Relaxed structures from a DFT study of MoO2(acac)2 adsorbed on Mo(321) precovered with 9.0 NH per nm²

They can include metastable forms and reference structures, such as a clean host or a free molecule. Learned potentials proposed many of the starting structures, and made any amorphous part.

A slab (C10H29Mo100N15O6, net moment 1.5 μB), relaxed in rev-vdW-DF2 with the first 45 atoms held:
160
Lattice="13.6343 0 0 -5.9991 12.2436 0 0 0 30" pbc="T T F"
Mo 0 0 6
Mo 2.363 1.36 6
Mo 4.727 2.721 6
Mo 7.09 4.081 6
Mo 9.453 5.442 6
Mo -1.818 6.802 6
Mo 0.545 8.162 6
Mo 2.909 9.523 6
Mo 5.272 10.883 6
Mo 9.271 0.291 6.841
Mo 11.635 1.652 6.841
Mo 0.364 3.012 6.841
Mo 2.727 4.373 6.841
Mo 5.09 5.733 6.841
Mo 7.453 7.093 6.841
Mo -3.818 8.454 6.841
Mo -1.454 9.814 6.841
Mo 0.909 11.175 6.841
Mo 4.908 0.583 7.683
Mo 7.272 1.943 7.683
Mo 9.635 3.304 7.683
Mo -1.636 4.664 7.683
Mo 0.727 6.025 7.683
Mo 3.09 7.385 7.683
Mo 5.454 8.745 7.683
Mo 7.817 10.106 7.683
Mo -3.454 11.466 7.683
Mo 0.545 0.875 8.525
Mo 2.909 2.235 8.525
Mo 5.272 3.595 8.525
Mo 7.635 4.956 8.525
Mo 9.998 6.316 8.525
Mo -1.272 7.677 8.525
Mo 1.091 9.037 8.525
Mo 3.454 10.397 8.525
Mo 5.817 11.758 8.525
Mo 9.817 1.166 9.366
Mo 12.18 2.526 9.366
Mo 0.909 3.887 9.366
Mo 3.272 5.247 9.366
Mo 5.636 6.608 9.366
Mo 7.999 7.968 9.366
Mo -3.272 9.328 9.366
Mo -0.909 10.689 9.366
Mo 1.454 12.049 9.366
Mo 3.085 0.099 10.168
Mo 5.443 1.47 10.199
Mo 7.81 2.821 10.221
Mo 10.171 4.176 10.207
Mo -1.094 5.537 10.206
Mo 1.272 6.91 10.192
Mo 3.635 8.256 10.194
Mo 6.001 9.606 10.192
Mo -5.268 10.969 10.209
Mo 12.366 0.376 10.999
Mo 1.09 1.748 11.048
Mo -0.718 8.565 11.048
Mo 4.039 11.282 11.023
Mo 3.451 3.109 11.073
Mo 5.837 4.483 11.069
Mo 8.193 5.836 11.066
Mo -3.092 7.196 11.055
Mo 1.668 9.941 11.057
Mo -0.393 11.597 11.835
Mo 10.385 2.047 11.916
Mo -0.915 3.438 11.9
Mo 1.44 4.759 11.937
Mo 3.804 6.129 11.934
Mo 6.176 7.499 11.947
Mo 8.545 8.85 11.924
Mo -2.711 10.211 11.913
Mo 7.994 0.718 11.95
Mo -4.537 11.885 12.741
Mo 3.621 1 12.808
Mo 6.019 2.437 12.811
Mo 10.786 5.138 12.82
Mo -0.486 6.565 12.761
Mo 1.862 7.845 12.769
Mo 4.246 9.207 12.786
Mo 6.621 10.569 12.806
Mo 8.49 3.756 12.865
Mo 12.938 1.009 13.46
Mo 2.135 10.8 13.473
Mo 1.4 2.65 13.614
Mo -2.614 8.089 13.625
Mo -0.273 9.533 13.597
Mo 4.434 12.052 13.585
Mo 3.848 3.898 13.674
Mo 6.231 5.304 13.665
Mo 8.6 6.687 13.668
Mo 5.977 0.093 14.329
Mo 11.051 2.552 14.326
N 7.092 3.369 14.335
N 9.425 4.922 14.329
N -1.756 6.077 14.336
N 3.011 8.622 14.341
Mo 8.817 9.592 14.344
Mo 8.422 1.532 14.402
N 4.688 1.918 14.352
Mo -0.725 4.261 14.394
Mo 1.652 5.471 14.415
Mo 4.008 6.788 14.381
N 0.658 7.294 14.353
Mo 6.391 8.194 14.41
N 5.375 10.024 14.375
N 7.792 11.449 14.353
Mo -2.428 10.94 14.637
N -0.296 2.362 15.05
N 2.386 3.691 15.134
N 4.81 5.059 15.129
N 7.189 6.474 15.137
N 9.599 7.857 15.088
N -1.605 9.139 15.083
O 0.851 10.581 15.073
N 10.133 0.967 15.35
H 9.54 4.679 15.323
H -1.991 6.349 15.303
H 0.359 7.675 15.263
H 2.718 8.999 15.257
H 5.09 10.345 15.317
H 4.6 2 15.376
H 6.94 3.372 15.354
H 7.62 11.604 15.359
O 7.155 0.893 15.827
H -0.068 2.098 16.017
H 2.495 3.41 16.115
H 4.897 4.823 16.124
H 7.305 6.189 16.116
H 9.692 7.668 16.094
H -1.514 8.875 16.076
H 1.757 0.517 16.328
H 10.205 0.609 16.309
O -1.779 11.855 16.408
C -2.912 11.121 16.824
Mo 0.305 11.581 16.851
C -4.057 12.059 17.159
H -4.978 11.486 17.359
O 2.211 11.172 17.469
C -2.698 10.024 17.761
O -0.303 9.955 17.837
H 4.811 11.329 17.966
H 2.18 0.404 18.065
C -1.51 9.505 18.2
H -3.611 9.567 18.154
O 6.01 0.511 18.474
C 2.761 11.585 18.562
H -0.869 7.52 18.734
H 4.119 9.953 18.835
C 4.148 11.053 18.805
C -1.445 8.354 19.167
C 6.87 0.757 19.413
H -2.446 7.992 19.438
C 8.163 0.219 19.484
H 4.584 11.429 19.737
H 6.096 2.658 20.021
H -0.917 8.661 20.083
H 8.763 0.503 20.348
C 6.375 1.696 20.477
H 5.464 1.285 20.938
H 7.125 1.873 21.257

A slab (C10H29Mo100N15O6), relaxed in rev-vdW-DF2 with the first 45 atoms held:
160
Lattice="13.6343 0 0 -5.9991 12.2436 0 0 0 30" pbc="T T F"
Mo 0 0 6
Mo 2.363 1.36 6
Mo 4.727 2.721 6
Mo 7.09 4.081 6
Mo 9.453 5.442 6
Mo -1.818 6.802 6
Mo 0.545 8.162 6
Mo 2.909 9.523 6
Mo 5.272 10.883 6
Mo 9.271 0.291 6.841
Mo 11.635 1.652 6.841
Mo 0.364 3.012 6.841
Mo 2.727 4.373 6.841
Mo 5.09 5.733 6.841
Mo 7.453 7.093 6.841
Mo -3.818 8.454 6.841
Mo -1.454 9.814 6.841
Mo 0.909 11.175 6.841
Mo 4.908 0.583 7.683
Mo 7.272 1.943 7.683
Mo 9.635 3.304 7.683
Mo -1.636 4.664 7.683
Mo 0.727 6.025 7.683
Mo 3.09 7.385 7.683
Mo 5.454 8.745 7.683
Mo 7.817 10.106 7.683
Mo -3.454 11.466 7.683
Mo 0.545 0.875 8.525
Mo 2.909 2.235 8.525
Mo 5.272 3.595 8.525
Mo 7.635 4.956 8.525
Mo 9.998 6.316 8.525
Mo -1.272 7.677 8.525
Mo 1.091 9.037 8.525
Mo 3.454 10.397 8.525
Mo 5.817 11.758 8.525
Mo 9.817 1.166 9.366
Mo 12.18 2.526 9.366
Mo 0.909 3.887 9.366
Mo 3.272 5.247 9.366
Mo 5.636 6.608 9.366
Mo 7.999 7.968 9.366
Mo -3.272 9.328 9.366
Mo -0.909 10.689 9.366
Mo 1.454 12.049 9.366
Mo 3.083 0.104 10.195
Mo 5.448 1.466 10.191
Mo 7.81 2.83 10.207
Mo 10.172 4.189 10.2
Mo -1.097 5.558 10.188
Mo 1.275 6.918 10.191
Mo 3.642 8.273 10.205
Mo 6.009 9.626 10.213
Mo -5.268 10.99 10.202
Mo 12.403 0.414 11.028
Mo 3.486 3.139 11.006
Mo 5.836 4.496 11.037
Mo 8.194 5.847 11.031
Mo -3.081 7.211 11.018
Mo -0.68 8.585 11.047
Mo 1.696 9.961 11.008
Mo 4.047 11.309 11.027
Mo 1.122 1.77 11.064
Mo 10.348 2.038 11.913
Mo -0.935 3.396 11.943
Mo 1.439 4.76 11.875
Mo 3.818 6.132 11.925
Mo -0.387 11.579 11.925
Mo 7.976 0.697 11.964
Mo 6.179 7.485 11.962
Mo 8.557 8.833 11.951
Mo -2.731 10.204 11.96
Mo 6.035 2.42 12.745
Mo 10.756 5.125 12.729
Mo -0.523 6.456 12.748
Mo 3.68 1.044 12.777
Mo 8.413 3.769 12.789
Mo 1.862 7.851 12.766
Mo 4.21 9.232 12.792
Mo 6.601 10.559 12.794
Mo -4.66 11.879 12.789
Mo -0.104 9.455 13.413
Mo 12.964 1.244 13.526
Mo 1.723 2.69 13.496
Mo 3.946 4.036 13.533
Mo -2.483 8.078 13.539
Mo 2.222 10.822 13.482
Mo 4.662 12.179 13.489
Mo 6.374 5.369 13.576
Mo 8.767 6.725 13.569
Mo 1.705 5.595 14.245
Mo 10.599 2.802 14.398
Mo -0.596 4.084 14.423
Mo 4.073 6.91 14.44
Mo 6.447 8.255 14.444
Mo 8.864 9.619 14.434
Mo 5.931 0.168 14.516
Mo -2.314 10.993 14.545
Mo 8.295 1.444 14.585
N 6.344 2.148 14.736
N 3.95 0.769 14.789
N 11.12 4.697 14.797
N -0.199 6.022 14.84
N -4.288 11.533 14.848
N 8.706 3.429 14.86
N 2.181 7.472 14.882
N 4.539 8.852 14.868
N -1.414 9.114 14.933
N 6.95 10.164 14.894
N 0.347 2.309 14.996
N 4.904 5.08 15.022
N 7.354 6.463 15.029
N 9.762 7.816 15.009
N 10.208 0.925 15.245
O 1.784 11.758 15.242
H 10.786 5.375 15.489
H -4.613 12.219 15.538
H 3.688 1.356 15.59
H 6.053 2.668 15.573
H 8.397 4.076 15.593
H -0.574 6.651 15.558
H 1.809 8.144 15.565
H 4.201 9.511 15.581
H 6.607 10.829 15.599
H -1.229 8.97 15.933
H 0.436 2.073 15.991
H 5.003 4.905 16.026
H 7.403 6.27 16.037
H 9.829 7.636 16.019
O -0.729 11.261 16.131
H 10.487 0.597 16.177
Mo 0.772 12.011 17.078
H 3.929 3.462 17.227
H 3.338 7.992 17.196
O 1.718 10.231 17.33
O 5.875 1.62 17.371
O 8.399 0.574 18.02
H 5.372 4.114 18.045
C 2.807 9.938 17.976
C 4.534 3.403 18.149
C 3.079 8.47 18.157
H 10.739 1.768 18.346
C 5.076 2.011 18.323
C 9.478 0.035 18.486
H 2.172 7.97 18.53
C 3.702 10.893 18.48
H 3.903 8.299 18.861
H 4.614 10.524 18.95
O -0.026 11.569 18.898
H 3.911 3.714 18.996
C 10.473 0.992 19.083
H 11.385 0.483 19.417
C 4.705 1.251 19.43
C -0.824 12.197 19.686
H 10.02 1.515 19.942
H 4.028 1.704 20.153
H -1.763 10.533 20.656
C -1.223 11.453 20.93
H -0.322 11.144 21.482
H -1.859 12.058 21.586

A slab (C10H29Mo100N15O6), relaxed in rev-vdW-DF2 with the first 45 atoms held:
160
Lattice="13.6343 0 0 -5.9991 12.2436 0 0 0 30" pbc="T T F"
Mo 0 0 6
Mo 2.363 1.36 6
Mo 4.727 2.721 6
Mo 7.09 4.081 6
Mo 9.453 5.442 6
Mo -1.818 6.802 6
Mo 0.545 8.162 6
Mo 2.909 9.523 6
Mo 5.272 10.883 6
Mo 9.271 0.291 6.841
Mo 11.635 1.652 6.841
Mo 0.364 3.012 6.841
Mo 2.727 4.373 6.841
Mo 5.09 5.733 6.841
Mo 7.453 7.093 6.841
Mo -3.818 8.454 6.841
Mo -1.454 9.814 6.841
Mo 0.909 11.175 6.841
Mo 4.908 0.583 7.683
Mo 7.272 1.943 7.683
Mo 9.635 3.304 7.683
Mo -1.636 4.664 7.683
Mo 0.727 6.025 7.683
Mo 3.09 7.385 7.683
Mo 5.454 8.745 7.683
Mo 7.817 10.106 7.683
Mo -3.454 11.466 7.683
Mo 0.545 0.875 8.525
Mo 2.909 2.235 8.525
Mo 5.272 3.595 8.525
Mo 7.635 4.956 8.525
Mo 9.998 6.316 8.525
Mo -1.272 7.677 8.525
Mo 1.091 9.037 8.525
Mo 3.454 10.397 8.525
Mo 5.817 11.758 8.525
Mo 9.817 1.166 9.366
Mo 12.18 2.526 9.366
Mo 0.909 3.887 9.366
Mo 3.272 5.247 9.366
Mo 5.636 6.608 9.366
Mo 7.999 7.968 9.366
Mo -3.272 9.328 9.366
Mo -0.909 10.689 9.366
Mo 1.454 12.049 9.366
Mo 3.101 0.099 10.197
Mo 5.454 1.476 10.195
Mo 7.815 2.832 10.21
Mo 10.192 4.19 10.221
Mo -1.083 5.554 10.207
Mo 1.274 6.918 10.203
Mo 3.649 8.276 10.206
Mo 6.012 9.62 10.213
Mo -5.263 10.971 10.21
Mo 12.412 0.396 11.032
Mo 1.115 1.755 10.996
Mo 3.463 3.143 11.016
Mo 5.819 4.513 11.041
Mo 8.193 5.861 11.03
Mo -3.072 7.192 11.043
Mo -0.706 8.57 11.045
Mo 4.071 11.306 11.023
Mo 1.684 9.952 11.059
Mo 8.003 0.699 11.935
Mo 10.397 2.023 11.911
Mo -0.892 3.405 11.926
Mo 1.45 4.782 11.897
Mo 3.817 6.131 11.943
Mo -0.37 11.576 11.94
Mo 6.191 7.476 11.964
Mo 8.561 8.827 11.964
Mo -2.716 10.181 11.953
Mo 5.964 2.446 12.73
Mo 8.406 3.763 12.716
Mo 1.845 7.849 12.748
Mo 3.69 1.042 12.761
Mo 10.749 5.073 12.756
Mo -0.545 6.439 12.797
Mo 4.228 9.219 12.793
Mo 6.588 10.563 12.795
Mo -4.653 11.923 12.781
Mo 1.66 2.617 13.447
Mo 12.986 1.235 13.503
Mo 2.292 10.854 13.468
Mo 4.558 12.194 13.523
Mo 3.953 4.018 13.568
Mo 6.397 5.343 13.588
Mo 8.79 6.681 13.595
Mo -2.478 8.074 13.585
Mo -0.096 9.445 13.566
Mo 8.303 1.672 14.304
Mo 10.842 2.811 14.273
Mo 6.039 0.104 14.374
Mo -0.456 4.041 14.425
Mo 1.739 5.591 14.401
Mo 4.055 6.909 14.447
Mo 6.459 8.263 14.448
Mo 8.844 9.626 14.446
Mo -2.403 10.986 14.415
N 4.098 0.652 14.808
N 6.398 2.068 14.799
N 2.132 7.517 14.836
N -0.201 5.994 14.888
N 4.545 8.829 14.886
N 6.921 10.191 14.882
N -4.331 11.56 14.861
N 2.261 3.72 15.043
N 4.928 5.109 15.008
N 7.332 6.478 15.029
N 9.726 7.83 15.031
N -1.498 9.188 15.026
N 0.942 10.591 14.996
N 10.028 1.163 15.214
N -1.047 2.309 15.291
H 3.884 1.329 15.557
H 5.955 2.608 15.558
H -0.606 6.592 15.614
H 1.782 8.153 15.56
H 4.2 9.501 15.581
H 6.58 10.845 15.597
H -4.638 12.215 15.593
H 2.648 3.438 15.96
H 4.907 4.782 15.986
H 7.366 6.212 16.02
H 9.766 7.58 16.026
H -1.455 8.987 16.033
H 0.958 10.335 15.991
H 10.262 0.832 16.156
H -0.8 1.935 16.215
O 4.341 2.856 16.836
H -3.201 10.367 17.087
H 7.92 0.042 17.191
O 3.665 0.443 18.087
H -0.082 3.57 18.066
C -3.59 10.684 18.074
H -4.616 10.309 18.183
C -3.498 12.181 18.186
C 8.085 0.243 18.264
H 8.801 1.079 18.318
O 6.208 1.649 18.298
H 0.371 0.177 18.395
C 1.327 0.701 18.389
Mo 4.359 2.521 18.565
C 1.316 2.067 18.668
H 2.522 11.605 18.75
H -0.843 2.15 18.847
O 2.38 2.798 18.807
H -2.945 10.225 18.84
C 6.791 0.666 18.899
C 0.029 2.816 18.864
O 4.84 3.954 19.349
H 0.056 3.36 19.819
C 6.313 0.029 20.045
O 4.429 1.42 20.419
H 0.894 11.442 20.443
C 5.173 0.443 20.763
H -2.227 11.559 21.911
C -1.217 11.979 22.032
H -0.52 11.177 22.299
H 4.728 0.465 22.853

A slab (C10H29Mo100N15O6), relaxed in rev-vdW-DF2 with the first 45 atoms held:
160
Lattice="13.6343 0 0 -5.9991 12.2436 0 0 0 30" pbc="T T F"
Mo 0 0 6
Mo 2.363 1.36 6
Mo 4.727 2.721 6
Mo 7.09 4.081 6
Mo 9.453 5.442 6
Mo -1.818 6.802 6
Mo 0.545 8.162 6
Mo 2.909 9.523 6
Mo 5.272 10.883 6
Mo 9.271 0.292 6.842
Mo 11.635 1.652 6.842
Mo 0.364 3.012 6.842
Mo 2.727 4.373 6.842
Mo 5.09 5.733 6.842
Mo 7.453 7.094 6.842
Mo -3.818 8.454 6.842
Mo -1.454 9.814 6.842
Mo 0.909 11.175 6.842
Mo 4.908 0.583 7.683
Mo 7.272 1.943 7.683
Mo 9.635 3.304 7.683
Mo -1.636 4.664 7.683
Mo 0.727 6.025 7.683
Mo 3.09 7.385 7.683
Mo 5.454 8.745 7.683
Mo 7.817 10.106 7.683
Mo -3.454 11.466 7.683
Mo 0.545 0.874 8.525
Mo 2.909 2.235 8.525
Mo 5.272 3.595 8.525
Mo 7.635 4.956 8.525
Mo 9.998 6.316 8.525
Mo -1.272 7.676 8.525
Mo 1.091 9.037 8.525
Mo 3.454 10.397 8.525
Mo 5.817 11.758 8.525
Mo 9.817 1.166 9.366
Mo 12.18 2.526 9.366
Mo 0.909 3.887 9.366
Mo 3.272 5.247 9.366
Mo 5.636 6.608 9.366
Mo 7.999 7.968 9.366
Mo -3.272 9.328 9.366
Mo -0.909 10.689 9.366
Mo 1.454 12.049 9.366
Mo 3.101 0.099 10.197
Mo 5.454 1.476 10.195
Mo 7.815 2.832 10.21
Mo 10.192 4.19 10.221
Mo -1.083 5.553 10.207
Mo 1.274 6.918 10.203
Mo 3.649 8.276 10.206
Mo 6.012 9.62 10.213
Mo -5.263 10.971 10.209
Mo 12.412 0.395 11.032
Mo 1.115 1.755 10.996
Mo 3.462 3.143 11.016
Mo 5.819 4.513 11.042
Mo 8.193 5.861 11.031
Mo -3.072 7.192 11.043
Mo -0.706 8.57 11.045
Mo 4.071 11.306 11.023
Mo 1.684 9.952 11.059
Mo 8.002 0.699 11.936
Mo 10.397 2.023 11.911
Mo -0.892 3.405 11.926
Mo 1.45 4.782 11.896
Mo 3.817 6.131 11.943
Mo -0.37 11.576 11.94
Mo 6.191 7.476 11.964
Mo 8.56 8.826 11.964
Mo -2.716 10.181 11.953
Mo 5.963 2.446 12.73
Mo 8.405 3.763 12.716
Mo 1.845 7.85 12.748
Mo 3.69 1.042 12.762
Mo 10.748 5.072 12.756
Mo -0.546 6.438 12.797
Mo 4.228 9.219 12.793
Mo 6.587 10.563 12.795
Mo -4.653 11.923 12.781
Mo 1.66 2.616 13.446
Mo 12.986 1.234 13.502
Mo 2.292 10.854 13.468
Mo 4.557 12.194 13.524
Mo 3.951 4.018 13.568
Mo 6.396 5.343 13.588
Mo 8.789 6.681 13.595
Mo -2.478 8.074 13.585
Mo -0.096 9.445 13.566
Mo 8.302 1.672 14.304
Mo 10.842 2.811 14.274
Mo 6.038 0.104 14.374
Mo -0.455 4.04 14.425
Mo 1.738 5.593 14.4
Mo 4.054 6.91 14.447
Mo 6.458 8.263 14.448
Mo 8.844 9.626 14.446
Mo -2.404 10.986 14.416
N 4.098 0.651 14.809
N 6.397 2.068 14.799
N 2.131 7.518 14.836
N -0.202 5.994 14.887
N 4.545 8.829 14.886
N 6.92 10.19 14.882
N -4.332 11.56 14.86
N 2.25 3.72 15.043
N 4.927 5.109 15.008
N 7.331 6.478 15.029
N 9.725 7.83 15.031
N -1.498 9.188 15.026
N 0.941 10.591 14.996
N 10.027 1.163 15.215
N -1.046 2.308 15.29
H 3.883 1.329 15.557
H 5.954 2.608 15.558
H -0.608 6.591 15.615
H 1.781 8.154 15.56
H 4.199 9.501 15.582
H 6.579 10.845 15.597
H -4.64 12.215 15.591
H 2.641 3.437 15.959
H 4.905 4.784 15.986
H 7.365 6.211 16.02
H 9.766 7.579 16.026
H -1.456 8.987 16.033
H 0.957 10.334 15.99
H 10.258 0.831 16.158
H -0.797 1.932 16.213
O 4.325 2.856 16.83
H -3.213 10.374 17.102
H 7.882 0.034 17.213
H -0.104 3.605 18.033
O 3.624 0.453 18.086
H -4.675 10.335 18.137
C -3.642 10.701 18.069
C -3.542 12.198 18.175
C 8.043 0.231 18.287
H 8.766 1.061 18.346
O 6.173 1.648 18.307
H 0.326 0.207 18.366
C 1.285 0.725 18.366
C 1.28 2.093 18.643
Mo 4.326 2.529 18.56
H -0.88 2.189 18.807
C -0.003 2.849 18.83
O 2.347 2.818 18.787
H 2.469 11.589 18.774
C 6.749 0.666 18.915
H -3.036 10.242 18.865
O 4.809 3.964 19.341
H 0.021 3.392 19.786
C 6.264 0.038 20.064
O 4.382 1.438 20.419
H 0.84 11.451 20.47
C 5.122 0.462 20.773
H -2.28 11.582 21.923
C -1.274 12.011 22.047
H -0.574 11.217 22.33
H 4.657 0.506 22.859

A slab (C10H29Mo100N15O6), relaxed in rev-vdW-DF2 with the first 45 atoms held:
160
Lattice="13.6343 0 0 -5.9991 12.2436 0 0 0 30" pbc="T T F"
Mo 0 0 6
Mo 2.363 1.36 6
Mo 4.727 2.721 6
Mo 7.09 4.081 6
Mo 9.453 5.442 6
Mo -1.818 6.802 6
Mo 0.545 8.162 6
Mo 2.909 9.523 6
Mo 5.272 10.883 6
Mo 9.271 0.291 6.841
Mo 11.635 1.652 6.841
Mo 0.364 3.012 6.841
Mo 2.727 4.373 6.841
Mo 5.09 5.733 6.841
Mo 7.453 7.093 6.841
Mo -3.818 8.454 6.841
Mo -1.454 9.814 6.841
Mo 0.909 11.175 6.841
Mo 4.908 0.583 7.683
Mo 7.272 1.943 7.683
Mo 9.635 3.304 7.683
Mo -1.636 4.664 7.683
Mo 0.727 6.025 7.683
Mo 3.09 7.385 7.683
Mo 5.454 8.745 7.683
Mo 7.817 10.106 7.683
Mo -3.454 11.466 7.683
Mo 0.545 0.875 8.525
Mo 2.909 2.235 8.525
Mo 5.272 3.595 8.525
Mo 7.635 4.956 8.525
Mo 9.998 6.316 8.525
Mo -1.272 7.677 8.525
Mo 1.091 9.037 8.525
Mo 3.454 10.397 8.525
Mo 5.817 11.758 8.525
Mo 9.817 1.166 9.366
Mo 12.18 2.526 9.366
Mo 0.909 3.887 9.366
Mo 3.272 5.247 9.366
Mo 5.636 6.608 9.366
Mo 7.999 7.968 9.366
Mo -3.272 9.328 9.366
Mo -0.909 10.689 9.366
Mo 1.454 12.049 9.366
Mo 3.092 0.107 10.19
Mo 5.475 1.503 10.175
Mo 7.809 2.838 10.217
Mo 10.179 4.17 10.207
Mo -1.105 5.542 10.215
Mo 1.241 6.883 10.23
Mo 3.602 8.247 10.213
Mo 5.974 9.592 10.206
Mo -5.276 10.962 10.172
Mo 1.104 1.751 10.991
Mo -0.725 8.545 11.047
Mo 1.629 9.911 11.021
Mo 3.999 11.277 11.039
Mo 12.366 0.371 11.057
Mo 3.471 3.142 11.067
Mo 5.838 4.507 11.081
Mo 8.194 5.843 11.074
Mo -3.05 7.168 11.074
Mo -0.355 11.673 11.778
Mo 7.989 0.716 11.878
Mo 10.366 2.038 11.896
Mo -0.92 3.375 11.883
Mo 1.438 4.776 11.871
Mo 8.575 8.829 11.898
Mo 3.784 6.15 11.961
Mo 6.147 7.476 11.957
Mo -2.705 10.169 11.953
Mo 3.779 1.02 12.674
Mo 6.629 10.486 12.739
Mo -4.603 11.889 12.71
Mo 6.003 2.426 12.838
Mo 8.404 3.724 12.756
Mo 10.765 5.091 12.821
Mo 1.663 7.909 12.828
Mo 4.177 9.184 12.786
Mo -0.443 6.268 12.984
Mo 12.914 1.086 13.508
Mo 1.603 2.526 13.486
Mo 3.968 4.067 13.521
Mo -0.233 9.89 13.533
Mo 2.106 10.841 13.52
Mo 8.641 6.775 13.601
Mo -2.396 8.053 13.562
Mo 4.458 12.12 13.624
Mo 6.424 5.234 13.759
N 2.433 0.71 14.246
N -0.211 7.99 14.182
N 5.256 10.184 14.247
N 7.729 11.437 14.219
Mo 6.038 0.203 14.325
Mo -0.413 3.881 14.323
N 2.789 8.852 14.295
Mo 8.421 1.548 14.427
Mo 10.891 2.691 14.389
Mo 6.55 8.333 14.417
Mo 1.907 5.497 14.54
Mo 4.096 7.063 14.525
Mo -4.637 9.635 14.502
O 10.258 6.029 14.619
Mo -2.506 11.097 14.593
N 2.463 3.628 15.02
N 11.591 0.857 15.058
C 5.627 3.398 15.132
N -0.052 5.683 15.069
N 3.002 11.872 15.074
H 2.127 0.634 15.242
Mo 9.045 4.457 15.194
H -0.007 7.84 15.178
N -2.812 9.068 15.239
H 7.776 11.595 15.245
H 2.675 9.017 15.304
H 5.164 10.169 15.274
H 4.558 3.641 15.385
N 8.286 7.902 15.373
N -0.683 10.794 15.419
C 5.714 1.95 15.642
O 9.471 2.541 15.826
H -0.586 6.113 15.838
O 6.93 1.349 15.896
N 2.657 6.614 15.908
N 5.325 7.791 15.871
H 11.674 0.57 16.041
H 2.608 3.33 15.991
C 6.363 4.438 15.957
N -4.035 11.082 16.036
O -1.481 3.542 16.087
H 3.053 11.676 16.082
H -2.607 8.791 16.208
H 8.535 7.476 16.275
H -0.432 10.382 16.328
O 7.557 4.048 16.45
H 3.697 1.758 16.457
C 4.741 1.669 16.784
H 4.547 5.353 16.822
H 2.319 7.076 16.762
H 0.106 1.607 16.942
H 5.367 7.742 16.893
H -3.749 10.553 16.874
O 10.045 5.019 17.064
C 5.572 5.071 17.093
H 4.885 0.644 17.151
C -1.362 3.134 17.323
H 6.107 5.957 17.461
H 4.913 2.365 17.625
H 0.752 3.121 17.591
C -0.092 2.414 17.669
H 5.545 4.344 17.926
C 10.222 4.319 18.112
C 11.291 3.396 18.271
H -0.11 2.005 18.686
H 8.284 4.128 18.914
C 9.256 4.53 19.245
H 11.417 2.943 19.255
H 9.114 5.607 19.419
H 9.564 4.035 20.174
